Calculated properties

ordered Sr0.25Ca0.75Au (P3m1) was studied in PET-OMAD-S (machine-learned potential), where its enthalpy of formation equals -0.5 eV per atom. Within SevenNet-l3i5 (machine-learned potential), Na6PNbS8 (P-4m2) is found to have an enthalpy of formation of -1.0 eV per atom. ordered FeSi0.75Ge1.25 (C2) was studied in r²SCAN (remark: doubtful: it includes the strain energy of another functional's geometry), where its enthalpy of formation equals 0.1 eV per atom. RhNiCu3Al5 (P4mm) was studied in MACE-MPA-0 (machine-learned potential), where its enthalpy of formation equals -0.5 eV per atom. ordered AlAs0.75Sb0.25 (I-42m) was studied in r²SCAN+rVV10 (remark: doubtful: it includes the strain energy of another functional's geometry), where its enthalpy of formation equals -0.5 eV per atom. Within HSE06, Au2HgSiS2Se2 (Fmm2) is found to have an enthalpy of formation of -0.2 eV per atom. Within r²SCAN, Pd5AuAgIn5 (Cm) (remark: doubtful: it includes the strain energy of another functional's geometry) is found to have an enthalpy of formation of -0.4 eV per atom. Sc2PtAl4Sn2 (I4/mmm) was studied in LDA (remark: doubtful: it includes the strain energy of another functional's geometry), where its enthalpy of formation equals -0.6 eV per atom. MgV2B6 (P6/mmm) was studied in HSE06 (remark: doubtful: it includes the strain energy of another functional's geometry), where its enthalpy of formation equals -0.6 eV per atom. Within MACE-MPA-0 (machine-learned potential), V2CoGa (Ama2) is found to have an enthalpy of formation of -0.2 eV per atom. Ni8Ag (I4/mmm) was studied in GGA-PBEsol, where its enthalpy of formation equals 0.1 eV per atom. CsScCdCl6 (P312) was studied in MS2 (remark: doubtful: it includes the strain energy of another functional's geometry), where its enthalpy of formation equals -1.9 eV per atom.